Calculated properties

An O substitutional on Se (OSe) in S₂Sb₂Se in R3m, No. 160 (sublattice concentration 1/7) was studied in r2SCAN+D3(BJ), where its substitution energy equals -1.03 eV.